With band alignment (HSE06, as a correction to r2SCAN+rVV10), we obtain for a (112̄0)-oriented MgGa₂GeO₆ surface [#146] (against: GaAs) a barrier for electrons from GaAs by HSE06 of -0.41 eV, a barrier for holes from GaAs by HSE06 of 3.86 eV and a limiting barrier from GaAs by HSE06 of -0.41 eV. With DFT (r2SCAN), we obtain for YBiO₂Br₂ [#51] a net moment of 0.0 μB/atom. Calculations on Ca4Bi2Te [I-42d] with hybrid DFT (HSE06) yield a theoretical band gap of 1.7 eV. Calculations on Sr₂Y₂CuGa₃ [#25] with DFT (r2SCAN) yield an energy of formation of -0.5 eV/atom. Calculations on SrGa₂Se₄ [#66] with HSE06+D3 yield a theoretical band gap of 2.8 eV. Calculations on a (110)-oriented Nb₄PtSiSb₂ surface [#140] with DFT (r2SCAN) yield a work function of 4.7 eV. Calculations on the TiC/(AlN)_14/GaN stack (ε = −2%, In in channel plane 5) with our DFT code (LDA) (remark: planes in order from the GaN) yield a sheet density of 20.0 10¹²/cm², a mean barrier height of 2.41 eV, a least buckling of a nitride plane of 0.58 Å, a depth of the electron gas of 9.90 Å and a subband splitting of 0.946 eV. Calculations on ZrTe2 [P63mc] with r2SCAN+D4 yield a volume of 32 Å³/atom. With HSE06+D3, we obtain for CdIn2Te2O10 [P42/mnm] an energy of formation of -1.3 eV/atom. With PBEsol energies in the five-frequency model, we obtain for Al in Cu at 650 °C an activation energy of the solute's diffusion of 2.06 eV. With DFT (r2SCAN), we obtain for ZnIn₂Ga₂O₇ [#186] an energy of formation of -1.9 eV/atom. With DFT (PBE), we obtain for KAlSi [#129] a volume of 25 Å³/atom. Calculations on kotulskite (PdTe) [#194] with DFT (r2SCAN) yield a density of 8.94 g/cm³, an energy above competing phases of 23 meV/atom, a cohesive energy of 3.54 eV/atom and a states at Fermi level of 0.53 per eV per atom. In the lab, it shows a density of 9.18 g/cm³ (kotulskite, nickeline type) and a cohesive energy of 626 kJ/mol (heats of formation). With our DFT code (PBEsol), we obtain for Si: silicon with 3 B added and 1 Si removed, in charge state −1, structure 49ca21 an energy from the start of -0.89 eV. Calculations on TcRh [#187] with r2SCAN+rVV10 yield a volume of 14 Å³/atom. Calculations on a (001)-oriented CsW₂As₂ surface [#139] (alternative slab cut) with DFT (r2SCAN) yield a surface energy of 0.9 J/m2. With r2SCAN+rVV10, we obtain for AlTe₂ [#166] a volume of 32 Å³/atom. With DFT (r2SCAN), we obtain for NaLuTe₂ [#227] a volume of 30 Å³/atom. Calculations on Zn₃WN₄ [#31] with the study of doping limits (r2SCAN, against HSE06's band edges) yield a p-type doping limit above the valence-band top of 0.92 eV, a n-type doping limit below the conduction-band bottom of 0.48 eV and a higher doping limit of 0.92 eV. Calculations on Mg₂Cu₂ZnGe [#12] with DFT (r2SCAN) yield a density of 5.72 g/cm³, an energy above competing phases of 84 meV/atom, a cohesive energy of 2.90 eV/atom and a states at Fermi level of 0.28 per eV per atom. Calculations on the (21-30) surface of Zr3Nb2Ga3B [P63/mcm] with DFT (r2SCAN) yield a surface energy of 2.0 J/m2. With VASP (PBEsol with hybrid band edges), we obtain for CdTe doped to 10^19.2 cm⁻³ with arsenic and grown at 1000 °C with the anion chemical potential a fraction 0.3 of the way from the anion-poor to the anion-rich limit a log10 of the holes per cm³ of 18.24, a log10 of the compensating charge per cm³ of 19.03 and a supersaturation of 0.0273 eV. With DFT (r2SCAN), we obtain for GdAl [#63] a density of 6.40 g/cm³, an energy above competing phases of 30 meV/atom, a cohesive energy of 4.25 eV/atom and a states at Fermi level of 0.38 per eV per atom. Measurements on GdAl (rhombic, Pbcm) find a density of 6.374 g/cm³ (X-ray density). With hybrid DFT (HSE06), we obtain for CuBr [#194] a theoretical least direct gap of 2.09 eV. In experiments on CuBr (F-43m), the band gap is 3.08 eV (direct). With Tsu-Esaki tunnelling with the PBEsol/HSE06 barrier and PBEsol band mass, we obtain for MoC/HfO₂ (2.9 nm)/SiO₂ (0.4 nm) with 1 Al in the cap plane and 2 Ir in the contact plane a log10 of the gate leakage of -6.68 A/cm². Calculations on LiNO₃ [#167] (ion: Li, by: vacancy, directions: 3) with rev-vdW-DF2 (on a learned potential's structures, which DFT didn't relax again where its forces were small, with any size correction from that potential's own relaxations) yield a migration barrier for Li by vacancies in all three directions of 0.78 eV. Calculations on HfAuGa [P-6m2] with DFT (r2SCAN) yield a net moment of 0.0 μB/atom. Calculations on GaO(OH) [#36] with hybrid DFT (HSE06) yield a theoretical least direct gap of 5.11 eV. In experiments on GaO(OH) (α, Pnma), the optical gap is 5.27 eV (direct allowed transition, sol-gel dip-coated film on quartz, UV-VIS absorption). Calculations on Lu₃BiV₄O₁₆ [#115] with DFT (r2SCAN) yield an energy of formation of -3.0 eV/atom. With VASP (PBEsol with hybrid band edges), we obtain for GaAs doped to 10^18.5 cm⁻³ with magnesium and grown at 800 °C with the anion chemical potential a fraction 0.6 of the way from the anion-poor to the anion-rich limit a log10 of the holes per cm³ of 18.50, an acceptor level of 0.0203 eV, a log10 of the compensating charge per cm³ of 15.67, a log10 of the solubility per cm³ of 18.70 and a supersaturation of -0.0856 eV. With r2SCAN+rVV10, we obtain for La3AsS3 [P2221] a volume of 25 Å³/atom. With DFT (r2SCAN), we obtain for Lu2BeO4 [Pnma] a volume of 12 Å³/atom.